Computed values

At the DFT (r2SCAN) level, the complex formed by a C vacancy and a H interstitial defect in 4H-CSi (P63mc) (4H phase, q = -1, C lattice site with 4 C–Si distances of 1.89 Å) (remark: such values missed their lab check) shows an initial-state C 1s binding-energy shift from the perfect crystal (mean over 4 atoms 2.8 Å from the defect's centre) of -0.47 eV, an initial-state C 1s binding-energy shift from the perfect crystal (mean over 2 atoms 3.0 Å from the defect's centre) of 0.09 eV, an initial-state C 1s binding-energy shift from the perfect crystal (one atom 3.2 Å from the defect's centre) of -0.46 eV, an initial-state C 1s binding-energy shift from the perfect crystal (mean over 3 atoms 3.4 Å from the defect's centre, the lower in value of 2 sorts there) of -0.45 eV and an initial-state C 1s binding-energy shift from the perfect crystal (one atom 3.4 Å from the defect's centre, the higher in value of 2 sorts there) of -0.41 eV.

According to DFT (r2SCAN), the complex formed by a B substitutional and a H interstitial defect in diamond (C) (net charge 0 e) (remark: such values missed their lab check) has an initial-state C 1s binding-energy shift from the perfect crystal (one atom 1.4 Å from the defect's centre) of 0.46 eV, an initial-state C 1s binding-energy shift from the perfect crystal (one atom 1.5 Å from the defect's centre) of -0.61 eV, an initial-state C 1s binding-energy shift from the perfect crystal (mean over 2 atoms 1.9 Å from the defect's centre) of -1.07 eV, an initial-state C 1s binding-energy shift from the perfect crystal (mean over 2 atoms 2.3 Å from the defect's centre, the lower in value of 2 sorts there) of 0.05 eV, an initial-state C 1s binding-energy shift from the perfect crystal (mean over 2 atoms 2.3 Å from the defect's centre, the higher in value of 2 sorts there) of 0.24 eV and an initial-state C 1s binding-energy shift from the perfect crystal (one atom 2.5 Å from the defect's centre) of 0.41 eV.